Formula	Case	Method	Remark	Result
Ga-doped wurtzite Al<sub>0.67</sub>Sc<sub>0.33</sub>N with Ga on 8.33% of cation sites	(0001) monodomain film, in-plane biaxial strain -3%, a single quasi-random Al<sub>28</sub>Sc<sub>16</sub>Ga<sub>4</sub>N<sub>48</sub> configuration	DFT-PBEsol	not checked against measurements	e<sub>33</sub> 1.46 C/m²; e<sub>31</sub> -0.77 C/m²; e<sub>15</sub> -0.48 C/m²; effective piezoelectric stress coefficient e<sub>31</sub>,f of a clamped film -1.50 C/m²
ZrO<sub>2</sub> (polar orthorhombic Pca2₁) doped with Sr on 3.12% of the cation sublattice and charge-balanced by vacancies on 1.56% of O sites	one Zr<sub>31</sub>SrO<sub>63</sub> quasi-random supercell as a single-domain (001) film, equibiaxial strain of +2%, Voigt axes set with 1 on the long axis and 3 on the polarization vector counted from the fluorite structure	r2SCAN+rVV10	not checked against measurements	e<sub>33</sub> -2.18 C/m²; e<sub>31</sub> -2.86 C/m²; e<sub>32</sub> -2.29 C/m²; e<sub>15</sub> -0.55 C/m²; e<sub>24</sub> 0.49 C/m²
scandium-doped wurtzite AlN (33.3% of cation sites) with dopants filling consecutive basal planes in turn	Al<sub>32</sub>Sc<sub>16</sub>N<sub>48</sub> supercell, cell relaxed to zero stress, no domain walls	DFT-PBEsol	-	e<sub>33</sub> 1.73 C/m²; e<sub>31</sub> -0.56 C/m²; e<sub>15</sub> -0.38 C/m²; effective piezoelectric stress coefficient e<sub>31</sub>,f of a clamped film -1.44 C/m²
wurtzite GaN co-doped with Mg (8.33% of cation sites) and Zr (8.33% of cation sites)	(0001) monodomain film, in-plane biaxial strain 0%, a single quasi-random Ga<sub>40</sub>Mg<sub>4</sub>Zr<sub>4</sub>N<sub>48</sub> configuration	r2SCAN+rVV10	not checked against measurements	e<sub>33</sub> 1.25 C/m²; e<sub>31</sub> -0.50 C/m²; e<sub>15</sub> -0.31 C/m²; effective piezoelectric stress coefficient e<sub>31</sub>,f of a clamped film -0.92 C/m²
Gd-doped wurtzite AlN with Gd on 16.7% of cation sites	(0001) monodomain film, in-plane biaxial strain +2%, a single quasi-random Al<sub>40</sub>Gd<sub>8</sub>N<sub>48</sub> configuration	DFT-PBEsol	not checked against measurements	e<sub>33</sub> 2.13 C/m²; e<sub>31</sub> -0.64 C/m²; e<sub>15</sub> -0.27 C/m²; effective piezoelectric stress coefficient e<sub>31</sub>,f of a clamped film -1.59 C/m²
polar orthorhombic (Pca21) ZrO2 with S on 6.25% of the anion sites	zero stress, Zr<sub>32</sub>O<sub>60</sub>S<sub>4</sub> supercell, single domain, axis 1 ∥ long axis, axis 3 ∥ P (fluorite reference)	DFT-r2SCAN	not checked against measurements	e<sub>33</sub> -1.60 C/m²; e<sub>31</sub> -1.56 C/m²; e<sub>32</sub> -2.32 C/m²; e<sub>15</sub> -0.37 C/m²; e<sub>24</sub> 0.52 C/m²
polar orthorhombic (Pca21) HfO2 with Er on 12.5% of the cation sites and compensating vacancies on 3.12% of the O sites	stress-free, one quasi-random Hf28Er4O62 cell, single domain, axis 1 the long one and 3 along the polarization as counted from fluorite	DFT-HSE06	not checked against measurements	e<sub>33</sub> -0.59 C/m²; e<sub>31</sub> -0.46 C/m²; e<sub>32</sub> -0.96 C/m²; e<sub>15</sub> 0.11 C/m²; e<sub>24</sub> 0.58 C/m²
Sc-doped wurtzite AlN with Sc on 41.7% of cation sites	(0001) monodomain film, in-plane biaxial strain 0%, a single quasi-random Al<sub>28</sub>Sc<sub>20</sub>N<sub>48</sub> configuration	r2SCAN+rVV10	not checked against measurements; functionals disagree widely	e<sub>33</sub> 2.88 C/m²
wurtzite AlN co-doped with Ca (4.17% of cation sites) and Ge (4.17% of cation sites)	unstressed single-domain crystal, disorder represented by a single Al<sub>44</sub>Ca<sub>2</sub>Ge<sub>2</sub>N<sub>48</sub> quasirandom cell	DFT-HSE06	not checked against measurements	e<sub>33</sub> 1.49 C/m²; e<sub>31</sub> -0.58 C/m²; e<sub>15</sub> -0.34 C/m²; effective piezoelectric stress coefficient e<sub>31</sub>,f of a clamped film -1.04 C/m²
Pca2₁ ZrO<sub>2</sub> with Si on 12.5% of cation sites, the dopants filling neighbouring cation planes one after another along a	zero stress, Zr<sub>28</sub>Si<sub>4</sub>O<sub>64</sub> supercell, single domain, axis 1 ∥ long axis, axis 3 ∥ P (fluorite reference)	DFT (LDA)	not checked against measurements; functionals disagree widely	e<sub>33</sub> -2.02 C/m²
polar orthorhombic (Pca21) Hf0.5Zr0.5O2 with Ba on 3.12% of the cation sites and compensating vacancies on 1.56% of the O sites	(111) film at +1% biaxial strain, one quasi-random Zr16Hf15BaO63 cell, single domain, axis 1 the long one and 3 along the polarization as counted from fluorite	DFT (LDA)	not checked against measurements	e<sub>33</sub> -1.50 C/m²; e<sub>31</sub> -1.36 C/m²; e<sub>32</sub> -1.65 C/m²; e<sub>15</sub> -0.22 C/m²; e<sub>24</sub> 0.66 C/m²
wurtzite AlN co-doped with Zn (12.5% of cation sites) and Mo (4.17% of cation sites)	unstressed single-domain crystal, disorder represented by a single Al<sub>40</sub>Zn<sub>6</sub>Mo<sub>2</sub>N<sub>48</sub> quasirandom cell	DFT-PBEsol	not checked against measurements; the gap is narrow, which makes responses unsure	e<sub>33</sub> 1.68 C/m²; e<sub>31</sub> -0.61 C/m²; e<sub>15</sub> -0.30 C/m²; effective piezoelectric stress coefficient e<sub>31</sub>,f of a clamped film -1.22 C/m²
Al-doped, O-deficient Pca2_1 ZrO<sub>2</sub> with Al on 6.25% of cation sites and O vacancies on 1.56% (charge-compensating) plus 3.12% (uncompensated) of the O sites	at zero stress, single quasirandom Zr<sub>30</sub>Al<sub>2</sub>O<sub>61</sub> supercell without domain walls, tensor axes: 1 long axis, 3 along P (P = 0 in fluorite)	DFT-r2SCAN	not checked against measurements	e<sub>33</sub> -1.02 C/m²; e<sub>31</sub> -0.81 C/m²; e<sub>32</sub> -1.18 C/m²; e<sub>15</sub> -0.11 C/m²; e<sub>24</sub> 1.08 C/m²
ZrO<sub>2</sub> in the polar orthorhombic Pca2_1 structure with Y replacing 12.5% and Ge replacing 6.25% of the cations, charge-balanced by vacancies on 3.12% of the O sites	at zero stress, single quasirandom Zr<sub>26</sub>Y<sub>4</sub>Ge<sub>2</sub>O<sub>62</sub> supercell without domain walls, tensor axes: 1 long axis, 3 along P (P = 0 in fluorite)	DFT-PBEsol	not checked against measurements; functionals disagree widely	e<sub>33</sub> -0.79 C/m²
wurtzite Al<sub>0.75</sub>Sc<sub>0.25</sub>N with oxygen substituted on 6.25% of anion sites and a compensating cation-vacancy concentration of 2.08% of cation sites	(0001) monodomain film, in-plane biaxial strain 0%, a single quasi-random Al<sub>35</sub>Sc<sub>12</sub>N<sub>45</sub>O<sub>3</sub> configuration	DFT-PBEsol	not checked against measurements	e<sub>33</sub> 2.15 C/m²; e<sub>31</sub> -0.68 C/m²; e<sub>15</sub> -0.27 C/m²; effective piezoelectric stress coefficient e<sub>31</sub>,f of a clamped film -1.81 C/m²
polar orthorhombic (Pca21) Hf0.5Zr0.5O2 with Ce on 6.25% of the cation sites	(111) film at +2% biaxial strain, one quasi-random Hf15Zr15Ce2O64 cell, single domain, axis 1 the long one and 3 along the polarization as counted from fluorite	DFT-r2SCAN	not checked against measurements	e<sub>33</sub> -1.52 C/m²; e<sub>31</sub> -2.99 C/m²; e<sub>32</sub> -1.99 C/m²; e<sub>15</sub> -0.48 C/m²; e<sub>24</sub> 0.66 C/m²
nitrogen-doped polar orthorhombic Hf<sub>0.5</sub>Zr<sub>0.5</sub>O<sub>2</sub> (space group Pca2_1), N on 3.12% of anion sites, compensating V_O on 1.56% of O sites	at zero stress, single quasirandom Hf<sub>16</sub>Zr<sub>16</sub>O<sub>61</sub>N<sub>2</sub> supercell without domain walls, tensor axes: 1 long axis, 3 along P (P = 0 in fluorite)	DFT-PBEsol	not checked against measurements	e<sub>33</sub> -1.10 C/m²; e<sub>31</sub> -1.26 C/m²; e<sub>32</sub> -1.38 C/m²; e<sub>15</sub> -0.18 C/m²; e<sub>24</sub> 0.70 C/m²
wurtzite AlN with Gd on 8.33% of the cation sites	(0001) film at 0% biaxial strain, one quasi-random Al44Gd4N48 cell, single domain	DFT-r2SCAN	not checked against measurements	e<sub>33</sub> 1.56 C/m²; e<sub>31</sub> -0.61 C/m²; e<sub>15</sub> -0.33 C/m²; effective piezoelectric stress coefficient e<sub>31</sub>,f of a clamped film -1.14 C/m²
Lu-doped wurtzite GaN with Lu on 8.33% of cation sites	(0001) monodomain film, in-plane biaxial strain +3%, a single quasi-random Ga<sub>44</sub>Lu<sub>4</sub>N<sub>48</sub> configuration	DFT-r2SCAN	not checked against measurements	e<sub>33</sub> 1.48 C/m²; e<sub>31</sub> -0.20 C/m²; e<sub>15</sub> -0.10 C/m²; effective piezoelectric stress coefficient e<sub>31</sub>,f of a clamped film -0.68 C/m²
wurtzite AlN	(0001) film at -2% biaxial strain, single domain	DFT-r2SCAN	not checked against measurements	e<sub>33</sub> 1.13 C/m²; e<sub>31</sub> -0.70 C/m²; e<sub>15</sub> -0.44 C/m²; effective piezoelectric stress coefficient e<sub>31</sub>,f of a clamped film -0.97 C/m²
HfO<sub>2</sub> (polar orthorhombic Pca2₁) doped with Sc on 12.5% of the cation sublattice and charge-balanced by vacancies on 3.12% of O sites	at zero stress, single quasirandom Hf<sub>28</sub>Sc<sub>4</sub>O<sub>62</sub> supercell without domain walls, tensor axes: 1 long axis, 3 along P (P = 0 in fluorite)	DFT (LDA)	not checked against measurements	e<sub>33</sub> -1.00 C/m²; e<sub>31</sub> -0.55 C/m²; e<sub>32</sub> -0.95 C/m²; e<sub>15</sub> 0.00 C/m²; e<sub>24</sub> 0.66 C/m²
polar orthorhombic (Pca21) ZrO2 with Y on 6.25% of the cation sites and compensating vacancies on 1.56% of the O sites	(111) film at +2% biaxial strain, one quasi-random Zr30Y2O63 cell, single domain, axis 1 the long one and 3 along the polarization as counted from fluorite	DFT-r2SCAN	not checked against measurements	e<sub>33</sub> -1.43 C/m²; e<sub>31</sub> -2.73 C/m²; e<sub>32</sub> -2.23 C/m²; e<sub>15</sub> -0.39 C/m²; e<sub>24</sub> 0.76 C/m²
ZrO<sub>2</sub> (polar orthorhombic Pca2₁) doped with Be on 3.12% of the cation sublattice and charge-balanced by vacancies on 1.56% of O sites	one Zr<sub>31</sub>BeO<sub>63</sub> quasi-random supercell as a single-domain (001) film, equibiaxial strain of -2%, Voigt axes set with 1 on the long axis and 3 on the polarization vector counted from the fluorite structure	DFT-r2SCAN	not checked against measurements; functionals disagree widely	e<sub>33</sub> -1.50 C/m²
polar orthorhombic (Pca21) HfO2 with La on 6.25% of the cation sites and Ta on 6.25% of the cation sites	(001) film at -2% biaxial strain, one quasi-random Hf28La2Ta2O64 cell, single domain, axis 1 the long one and 3 along the polarization as counted from fluorite	r2SCAN+rVV10	not checked against measurements	e<sub>33</sub> -1.00 C/m²; e<sub>31</sub> -1.03 C/m²; e<sub>32</sub> -1.37 C/m²; e<sub>15</sub> -0.03 C/m²; e<sub>24</sub> 0.86 C/m²
Pca2₁ ZrO<sub>2</sub> with 6.25% Ce on the cation sites	one Zr<sub>30</sub>Ce<sub>2</sub>O<sub>64</sub> quasi-random supercell as a single-domain (001) film, equibiaxial strain of +3%, Voigt axes set with 1 on the long axis and 3 on the polarization vector counted from the fluorite structure	DFT-PBEsol	not checked against measurements	e<sub>33</sub> -2.58 C/m²; e<sub>31</sub> -3.73 C/m²; e<sub>32</sub> -2.46 C/m²; e<sub>15</sub> -0.70 C/m²; e<sub>24</sub> 0.45 C/m²
Y-doped wurtzite Al<sub>0.67</sub>Sc<sub>0.33</sub>N with Y on 4.17% of cation sites	unstressed single-domain crystal, disorder represented by a single Al<sub>30</sub>Sc<sub>16</sub>Y<sub>2</sub>N<sub>48</sub> quasirandom cell	DFT-r2SCAN	not checked against measurements	e<sub>33</sub> 2.51 C/m²; e<sub>31</sub> -0.72 C/m²; e<sub>15</sub> -0.24 C/m²; effective piezoelectric stress coefficient e<sub>31</sub>,f of a clamped film -2.36 C/m²
wurtzite GaN with Lu on 50% of the cation sites	stress-free, one quasi-random Ga24Lu24N48 cell, single domain	r2SCAN+rVV10	not checked against measurements	e<sub>33</sub> 2.41 C/m²; e<sub>31</sub> -0.62 C/m²; e<sub>15</sub> -0.20 C/m²; effective piezoelectric stress coefficient e<sub>31</sub>,f of a clamped film -2.41 C/m²
wurtzite AlN co-doped with Zn (16.7% of cation sites) and Hf (16.7% of cation sites)	(0001) monodomain film, in-plane biaxial strain -3%, a single quasi-random Al<sub>32</sub>Zn<sub>8</sub>Hf<sub>8</sub>N<sub>48</sub> configuration	DFT-r2SCAN	not checked against measurements	e<sub>33</sub> 1.30 C/m²; e<sub>31</sub> -0.76 C/m²; e<sub>15</sub> -0.52 C/m²; effective piezoelectric stress coefficient e<sub>31</sub>,f of a clamped film -1.25 C/m²
HfO<sub>2</sub> (polar orthorhombic Pca2₁) doped with Ca on 6.25% of the cation sublattice and charge-balanced by vacancies on 3.12% of O sites	one Hf<sub>30</sub>Ca<sub>2</sub>O<sub>62</sub> quasi-random supercell as a single-domain (111) film, equibiaxial strain of 0%, Voigt axes set with 1 on the long axis and 3 on the polarization vector counted from the fluorite structure	DFT-PBEsol	not checked against measurements	e<sub>33</sub> -1.07 C/m²; e<sub>31</sub> -1.09 C/m²; e<sub>32</sub> -1.34 C/m²; e<sub>15</sub> -0.17 C/m²; e<sub>24</sub> 0.57 C/m²
Lu-doped wurtzite AlN with Lu on 33.3% of cation sites	(0001) monodomain film, in-plane biaxial strain -2%, a single quasi-random Al<sub>32</sub>Lu<sub>16</sub>N<sub>48</sub> configuration	r2SCAN+rVV10	not checked against measurements	e<sub>33</sub> 1.59 C/m²; e<sub>31</sub> -0.74 C/m²; e<sub>15</sub> -0.48 C/m²; effective piezoelectric stress coefficient e<sub>31</sub>,f of a clamped film -1.53 C/m²
Sc-doped wurtzite AlN with Sc on 16.7% of cation sites	(0001) monodomain film, in-plane biaxial strain -1%, a single quasi-random Al<sub>40</sub>Sc<sub>8</sub>N<sub>48</sub> configuration	DFT-PBEsol	not checked against measurements	e<sub>33</sub> 1.79 C/m²; e<sub>31</sub> -0.75 C/m²; e<sub>15</sub> -0.38 C/m²; effective piezoelectric stress coefficient e<sub>31</sub>,f of a clamped film -1.53 C/m²
wurtzite Al0.67Sc0.33N with Y on 8.33% of the cation sites	(0001) film at -2% biaxial strain, one quasi-random Al28Sc16Y4N48 cell, single domain	DFT (LDA)	not checked against measurements	e<sub>33</sub> 2.26 C/m²; e<sub>31</sub> -0.74 C/m²; e<sub>15</sub> -0.46 C/m²; effective piezoelectric stress coefficient e<sub>31</sub>,f of a clamped film -2.16 C/m²